Bi2Mg2Si2O9 in Pbam; DFT (r2SCAN); ΔHf -2.46 eV/atom
KIr2Ge2 in I4/mmm; DFT (r2SCAN); ΔHf -0.35 eV/atom
NaB2F7 in C2, no spin; DFT-PBE; ΔHf -2.89 eV/atom
TaMoTe2Se2 in P-6m2; r²SCAN+rVV10; ΔHf -0.62 eV/atom
V2H in P-4m2; DFT (r2SCAN); ΔHf -0.15 eV/atom
Ac3AgHfS7 in P6_3; hybrid DFT (HSE06); ΔHf -1.99 eV/atom
ScNbVB6 in P-6m2; DFT (r2SCAN); ΔHf -0.85 eV/atom
TiVB4 in I-4m2; DFT (r2SCAN); ΔHf -0.92 eV/atom
NaNiAlO4 in P2/m; r²SCAN+rVV10; ΔHf -1.95 eV/atom
Mn4PdPt in P4/mmm; DFT (r2SCAN); ΔHf -0.44 eV/atom
ThCo3Zn2 in P6/mmm; DFT (r2SCAN); ΔHf -0.12 eV/atom
KLiMoO4 in Cc; DFT (r2SCAN); ΔHf -2.31 eV/atom
Sb6O13 in C2; r²SCAN+D3; ΔHf -1.46 eV/atom; vs experiment: Sb6O13 (Fd-3m): formation enthalpy -2805.8 kJ/mol (298 K)
Li6ZnGe2 in P3m1; DFT (r2SCAN); ΔHf -0.36 eV/atom
LiYbSi2O6 in C2/c; DFT (r2SCAN); ΔHf -3.06 eV/atom
NbRuIrSi in Cmc21; DFT (r2SCAN); ΔHf -0.67 eV/atom